Simulation summary

[r2SCAN+U] CeY3(BO3)4 [No. 155]: mean atomic volume = 12.6 Å3/atom
[r²SCAN] TiNbPd2 [No. 123]: occupation n_3d per Ti atom = 2.8, occupied Ti 3d band centre relative to E_F = -1.83 eV, occupation n_4d per Nb atom = 4.2, occupied Nb 4d band centre relative to E_F = -2.17 eV, occupation n_4d per Pd atom = 9.2, occupied Pd 4d band centre relative to E_F = -3.79 eV
[r²SCAN] La2Pt2SbP [P3m1]: ε″ (interband, 3 eV) = 12, ε″ (interband, 5 eV) = 7.3
[r²SCAN] V6FeCo [Pm-3]: principal EFG component V_zz at the V site = 4.05 ×10²¹ V/m², EFG asymmetry (V) = 0.22, magnitude of e²qQ/h at the V site = 5.09 MHz, V NQR frequency ν_NQR (highest line) = 1.09 MHz, principal EFG component V_zz at the Fe site = 0.00 ×10²¹ V/m², principal EFG component V_zz at the Co site = 0.00 ×10²¹ V/m²
[r²SCAN] HgMnGa4S8 [No. 81]: net magnetic moment μ = 0.00 μ_B/atom
[r²SCAN] SrCd4O5 [No. 87]: mean atomic volume = 13.8 Å3/atom
[r2SCAN+rVV10] Rb3BP2 [No. 15]: ratio of bulk modulus to shear modulus = 2.23, speed of longitudinal sound waves = 3.34 km/s, shear-wave speed c_s = 1.77 km/s, average acoustic velocity = 1.98 km/s, Θ_D = 186 K, theoretical minimum κ_L = 0.38 W m-1 K-1
[r²SCAN] Cu3Ag [No. 2]: optical reflectivity R at 450 nm = 56 %, optical reflectivity R at 550 nm = 67 %, optical reflectivity R at 633 nm = 76 %, optical reflectivity R at 650 nm = 79 %
[r²SCAN] LiNbIrIn [F-43m]: ratio of bulk modulus to shear modulus = 2.20, speed of longitudinal sound waves = 5.02 km/s, shear-wave speed c_s = 2.67 km/s, average acoustic velocity = 2.98 km/s, Θ_D = 353 K, theoretical minimum κ_L = 0.91 W m-1 K-1
[r²SCAN] LaCoIn2 [No. 63]: optical absorption per unit volume of a small spherical particle in water between 400 and 700 nm = 11 μm²/μm³, optical absorption per unit volume of a small spherical particle in water between 700 and 1350 nm = 4.9 μm²/μm³
[r2SCAN+rVV10] AuAsTe4 [No. 12]: ω_p = 7.50 eV, r.m.s. Fermi speed = 11.2 ×10⁵ m/s, resistivity–mean free path product (ρλ) = 10.3 ×10⁻¹⁶ Ω m², smallest intraband plasma frequency = 6.75 eV, largest principal value of ω_p = 8.21 eV, resistivity scaling figure of merit ρλ for the best axis = 8.72 ×10⁻¹⁶ Ω m²
[r²SCAN] RhCuZnGa [F-43m]: unscreened Drude ħω_p = 7.72 eV, lowest plasmon energy ħω_pl = 14.43 eV, −Re(ε)/Im(ε) at a wavelength of 633 nm = 0.74, solar absorptance at zero transmittance = 30 %, light transmittance τ_v of a 10 nm layer = 47 %, average interband contribution to Im(ε) in the 800–2500 nm range = 11
[r2SCAN+U] Co4InO8 [C2/m]: closest Co–O contact distance = 1.83 Å, closest In–O contact distance = 2.17 Å
[r2SCAN+rVV10 shifted to the HSE06 gap] K2Nb3Br9 [No. 12]: n(589 nm, E ⊥ ab) = 2.13, n (E ∥ b, λ = 589 nm) = 2.17, refractive index for 589 nm light polarised parallel to the a-axis = 2.25
[HSE06] ordered K1.5Na0.5MgCl4 [No. 164]: calculated bandgap = 6.29 eV
[r²SCAN] Y2PtAuAl4 [Amm2]: ε″ (interband, 0.5 eV) = 21, ε″ (interband, 0.75 eV) = 17, ε″ (interband, 1 eV) = 18, ε″ (interband, 1.25 eV) = 24, ε″ (interband, 1.5 eV) = 27, ε″ (interband, 2 eV) = 25